Simulation summary

With PBEsol, we obtain for TaNbN2 (P-6m2) a DOS near E_F (about ±0.2 eV) of 0.190 states/eV per atom, an avg. Fermi velocity v_F of 4.609 10⁵ m/s, a polycrystalline shear modulus in the Voigt-Reuss-Hill approximation of 221.2 GPa, a Hill-averaged Young's modulus of 548.9 GPa, a C11 of 650.5 GPa and a C12 of 228.9 GPa. Calculations on KScPb2O6 (Amm2) with WC (remark: doubtful) yield a DOS near E_F (about ±0.2 eV) of 0.065 states/eV per atom. With r2SCAN, we obtain for Ni4Al3Pt (Im-3m) a DOS near E_F (about ±0.2 eV) of 0.486 states/eV per atom, a C11 of 197.8 GPa, a C12 of 197.5 GPa and a C44 of 154.9 GPa. With PBE, we obtain for FeCo (Pm-3m) (constrained to the BeCo lattice) a DOS near E_F (about ±0.2 eV) of 1.036 states/eV per atom, an avg. Fermi velocity v_F of 3.280 10⁵ m/s, a spin polarization around the Fermi energy of -35.26 %, a polycrystalline shear modulus in the Voigt-Reuss-Hill approximation of 156.3 GPa, a Hill-averaged Young's modulus of 426.5 GPa and a C11 of 613.1 GPa. With WC, we obtain for InBSb2 (R3m) (at 3 GPa) a DOS near E_F (about ±0.2 eV) of 0.192 states/eV per atom and an avg. Fermi velocity v_F of 4.394 10⁵ m/s. With PBEsol, we obtain for ScInSn (F-43m) (constrained to the ScAuSn lattice) a DOS near E_F (about ±0.2 eV) of 0.774 states/eV per atom, an avg. Fermi velocity v_F of 4.118 10⁵ m/s, a C11 of 107.2 GPa, a C12 of 107.2 GPa and a C44 of -21.30 GPa. Calculations on TiNbSi4 (I4/mmm) with revTPSS yield a DOS near E_F (about ±0.2 eV) of 0.625 states/eV per atom. With PBE, we obtain for a two-dimensional structure of tantalum disulphide (TaS2) a DOS near E_F (about ±0.2 eV) of 0.524 states/eV per atom. With PBE+D3, we obtain for Ba3Sr (P63/mmc) a DOS near E_F (about ±0.2 eV) of 1.446 states/eV per atom. With PBEsol, we obtain for ZnWO3 (R-3c) a DOS near E_F (about ±0.2 eV) of 0.383 states/eV per atom. Calculations on SnCuO2 (P4/nmm) with LDA yield a DOS near E_F (about ±0.2 eV) of 0.382 states/eV per atom. With PW91, we obtain for Ta2Nb2WC5 (R-3m) a DOS near E_F (about ±0.2 eV) of 0.370 states/eV per atom. With GFN1-xTB (tight binding), we obtain for SnGe5Si2 (R3m) (at 4.5 gigapascals) a DOS near E_F (about ±0.2 eV) of 0.072 states/eV per atom. With optB88-vdW, we obtain for CdSn2CuO4 (P4mm) (at 3 GPa) (remark: doubtful) a DOS near E_F (about ±0.2 eV) of 0.221 states/eV per atom. With PBE, we obtain for Ag2Nb2O3Se3 (R3) (constrained to the Na2Nb2O3Se3 lattice) a DOS near E_F (about ±0.2 eV) of 0.581 states/eV per atom. With r2SCAN+rVV10, we obtain for titanium(III) nitride (TiN) (P63/mmc) a DOS near E_F (about ±0.2 eV) of 0.471 states/eV per atom and an avg. Fermi velocity v_F of 5.007 10⁵ m/s. Calculations on TiPtSi2 (P21/m) (under biaxial strain of +1.5% in the (001) plane) with r2SCAN yield a DOS near E_F (about ±0.2 eV) of 0.304 states/eV per atom. With PBEsol, we obtain for AlCoPtNi (Pmmm) (ε_[001] = +2%, uniaxial) a DOS near E_F (about ±0.2 eV) of 1.020 states/eV per atom, an avg. Fermi velocity v_F of 2.270 10⁵ m/s, a spin polarization around the Fermi energy of -66.16 %, a largest local magnetic moment (spin contribution) of 1.298 μB, a strain-induced change in total energy of 1.952 meV/atom and a uniaxial normal stress (compression negative) of 2.624 GPa. Calculations on Fe6PtNi (P4/mmm) with TPSS yield a DOS near E_F (about ±0.2 eV) of 0.903 states/eV per atom, a spin polarization around the Fermi energy of -62.10 % and a largest local magnetic moment (spin contribution) of 2.721 μB. Calculations on LiAu2 (P6/mmm) with PBE yield a DOS near E_F (about ±0.2 eV) of 0.267 states/eV per atom and an avg. Fermi velocity v_F of 11.62 10⁵ m/s. Calculations on Fe2Co2PtNi3 (Pmm2) (ε_[100] = -0.8%, uniaxial) with PBE yield a DOS near E_F (about ±0.2 eV) of 0.745 states/eV per atom, a spin polarization around the Fermi energy of -58.19 %, a largest local magnetic moment (spin contribution) of 2.976 μB, a strain-induced change in total energy of 0.401 meV/atom and a uniaxial normal stress (compression negative) of -1.217 GPa. Calculations on nickelous oxide (NiO) (P63mc) (constrained to the ZnO lattice) with PBEsol yield a DOS near E_F (about ±0.2 eV) of 1.730 states/eV per atom and an avg. Fermi velocity v_F of 1.854 10⁵ m/s. Calculations on ZrTiN2 (P4/mmm) with PBEsol yield a DOS near E_F (about ±0.2 eV) of 0.405 states/eV per atom and an avg. Fermi velocity v_F of 7.491 10⁵ m/s. Calculations on CuSe (F-43m) with WC yield a DOS near E_F (about ±0.2 eV) of 0.778 states/eV per atom and an avg. Fermi velocity v_F of 5.463 10⁵ m/s. Calculations on Nb6AlSb (Pm-3) with rSCAN yield a DOS near E_F (about ±0.2 eV) of 1.333 states/eV per atom. With PBEsol, we obtain for TiCoSi (P-62m) (-1% uniaxial strain along [1-100]) a DOS near E_F (about ±0.2 eV) of 0.728 states/eV per atom. With WC, we obtain for Zr4CdSnC2 (P-6m2) a DOS near E_F (about ±0.2 eV) of 0.472 states/eV per atom. With r2SCAN, we obtain for ZrTi3Si4 (Pm) (ε_[010] = -3%, uniaxial) a DOS near E_F (about ±0.2 eV) of 0.295 states/eV per atom. Calculations on NiAs-type nickel bismuthide (ε_[0001] = +1%, uniaxial) with LDA yield a DOS near E_F (about ±0.2 eV) of 0.639 states/eV per atom, an avg. Fermi velocity v_F of 6.142 10⁵ m/s, a strain-induced change in total energy of 0.684 meV/atom and a uniaxial normal stress (compression negative) of 0.996 GPa. With AM05, we obtain for ThBiSe (P4/nmm) a DOS near E_F (about ±0.2 eV) of 0.496 states/eV per atom. Calculations on NbSnS3Se (P3m1) with PBE+D3(BJ) yield a DOS near E_F (about ±0.2 eV) of 0.426 states/eV per atom. Calculations on Pb2HfRuO6 (I4/m) (under biaxial strain of +2.4% in the (110) plane) with r2SCAN yield a DOS near E_F (about ±0.2 eV) of 0.248 states/eV per atom, a spin polarization around the Fermi energy of -100 % and a largest local magnetic moment (spin contribution) of 1.437 μB.